First-principles data

- Rh(001)/pseudobrookite-type Ta₃N₅(110): r2SCAN+rVV10 (remark: this method failed its lab check) W_sep 2.58 J/m², interfacial work of adhesion (bounded above by 2γ of the metal) 2.58 J/m², Young contact angle θY 99 deg
- Na(110)/ZrO₂(101) (tetragonal zirconia type): r2SCAN+rVV10 separation between the metal and substrate slabs 1.96 Å
- Ni2In3 on CdSe(0001): r2SCAN with HSE06 band edges (remark: this method failed its lab check) Schottky barrier height for electrons 0.20 eV, Schottky barrier height for holes 1.22 eV
- amorphous-SiO₂/mostly crystalline HfO₂ interface with an oxide layer of Dy and Po in a 50:50 ratio: r2SCAN with HSE06's opening (remark: a learned potential made the glass; 4f levels left out) calculated band gap of the slab 3.846 eV
- MoZr on amorphous SiO2: DFT-r2SCAN (remark: a learned potential made the glass) EWF 3.576 eV, work function Φ of the detached electrode 3.331 eV
- 3C-SiC(001)/ScCu interface: DFT-r2SCAN γ_int 0.83 J/m²
- Al₀.₃₁₂₅In₀.₆₈₇₅As/Al₀.₅In₀.₅As heterojunction on InP(001): HSE06+SOC conduction band offset of Al0.5In0.5As with respect to Al0.3125In0.6875As 0.259 eV, valence band offset of Al0.3125In0.6875As with respect to Al0.5In0.5As 0.168 eV, calculated energy gap of Al0.3125In0.6875As 1.003 eV, calculated energy gap of Al0.5In0.5As 1.429 eV
- P42/nmc HfO2(001), distorted by relaxation, on Fm-3m TiC(100): r2SCAN+rVV10 (remark: an idealized interface; this method failed its lab check) clamped-ion inverse interface capacitance 1.0 m²/F, frozen-ion interfacial contribution to the equivalent oxide thickness 0.3 Å
- hexagonal GaN(112̄0)/InGa₃N₄(010) [wurtzite (11-20)] junction: r2SCAN+rVV10 W_sep 3.92 J/m², d_min (film–substrate) 1.93 Å, dipole-induced potential shift at the interface 0.21 eV
- cubic SrZrO₃(110)/TaRuSb(110) junction: r2SCAN+rVV10 W_sep 2.51 J/m², d_min (film–substrate) 1.90 Å, dipole-induced potential shift at the interface -1.33 eV
- SrSn₀.₅Hf₀.₅O₃/SrZrO₃ heterojunction on SrZrO₃(001): a dielectric-dependent hybrid+SOC (remark: this method failed a lab check: barrier for electrons) conduction band offset of SrZrO3 with respect to SrSn0.5Hf0.5O3 -0.531 eV
- P63mc GaN(11-20) on R-3 MnTiO3(01-12): r2SCAN+rVV10 with HSE06 band edges valence band offset of GaN with respect to MnTiO₃ -0.17 eV, conduction band offset of GaN with respect to MnTiO₃ -0.33 eV
- 3C-SiC(110)/VRh interface: r2SCAN with HSE06 band edges (remark: this method failed its lab check) Schottky barrier height for electrons 0.47 eV, Schottky barrier height for holes 1.76 eV
- Cd₂SeTe(110)/LuB₂ interface: DFT-r2SCAN γ_int 0.43 J/m²
- Nb₃Se₄(101̄0)/SnO₂(110) junction: r2SCAN+rVV10 (remark: this method failed a lab check: work of separation) W_sep 1.44 J/m²
- Ti₅Si₄(100) on an InSe(0001) (P6̄m2) substrate: r2SCAN+rVV10 with HSE06 band edges (remark: this method failed a lab check: a barrier's change between two metals on one substrate) Schottky barrier height for electrons 0.62 eV, Schottky barrier height for holes 0.48 eV
- P42/nmc HfO2(001), distorted by relaxation, on P63/mmc Ru(10-11): r2SCAN+rVV10 (remark: this method missed its lab check) out-of-plane electronic dielectric constant of the film 4.44
- YScO₃(001)/hexagonal Si₃N₄(101̄0) heterojunction: r2SCAN+rVV10 with HSE06 band edges valence band offset of YScO₃ with respect to Si₃N₄ -1.76 eV, conduction band offset of YScO₃ with respect to Si₃N₄ -1.24 eV
- W₀.₇₅Mo₀.₂₅S₂/ZrSeS vdW heterojunction: r2SCAN+rVV10 binding energy per unit area 15.78 meV Å⁻², separation between the two sheets 3.317 Å, interface dipole (ID) -0.059 eV
- B₀.₈Ti₀.₂O₁.₆/GaN stack: r2SCAN with hybrid band edges (remark: a learned potential made the glass; this method failed a lab check: barrier for electrons) electron tunneling barrier 2.40 eV
- Si(001)/Er₃Si₅ interface, with Pt segregation: DFT-r2SCAN γ_int 0.32 J/m²
- crystalline Al on an Al₂O₃ substrate: r2SCAN with HSE06 band edges (remark: a learned potential made the glass; doubtful) Schottky barrier height for holes 5.024 eV
- BL WS₂: r2SCAN+rVV10 interlayer normal stiffness 74.4 GPa/nm, interlayer shear force constant per unit area 24.9 GPa/nm, van der Waals gap (nucleus to nucleus) 3.136 Å
- InGaAs₂(112) [zincblende (110)]/Y₂O₃(110) junction: r2SCAN+rVV10 W_sep 0.68 J/m², d_min (film–substrate) 1.93 Å, dipole-induced potential shift at the interface 1.89 eV
- Cmcm V2B3(010) on F-43m ZnTe(110): r2SCAN+rVV10 d_min (film–substrate) 2.26 Å, dipole-induced potential shift at the interface -0.10 eV
- Bi₃Sc on an Al₂O₃ substrate: DFT-r2SCAN (remark: a learned potential made the glass) work function Φ of the detached electrode 3.633 eV, W_sep (unrelaxed) 0.982 J/m²
- amorphous Mg0.8Ta0.2O1.3 on Si: dielectric-dependent PBE0 (remark: a learned potential made the glass; this method failed its lab check) calculated insulator band gap 6.137 eV
- Cd(0001)/berlinite-type GaPO₄(011̄2): r2SCAN+rVV10 (remark: this method failed a lab check: a work of adhesion's change between two substrates) W_sep 0.52 J/m², interfacial work of adhesion (bounded above by 2γ of the metal) 0.52 J/m², Young contact angle θY 82 deg
- monolayer ZrSe2 on Zn(0001): r2SCAN+rVV10 with HSE06 band edges (remark: this method failed a lab check: a barrier's change between two contacts, against spectra) Schottky barrier height for electrons 0.237 eV, Schottky barrier height for holes 0.806 eV
- ZnS(110)/GdSi interface: DFT-r2SCAN γ_int -1.88 J/m²
- CuAlSe₂(101)/Cu₂ZnGeSe₄(101) heterojunction: r2SCAN+rVV10 with HSE06 band edges valence band offset of CuAlSe₂ with respect to Cu₂ZnGeSe₄ -0.60 eV, conduction band offset of CuAlSe₂ with respect to Cu₂ZnGeSe₄ 0.92 eV
- RuAl(110)/fluorite-type CaF₂(110): r2SCAN+rVV10 (remark: this method failed a lab check: a work of adhesion's change between two substrates) W_sep 0.60 J/m², interfacial work of adhesion (bounded above by 2γ of the metal) 0.60 J/m², Young contact angle θY 141 deg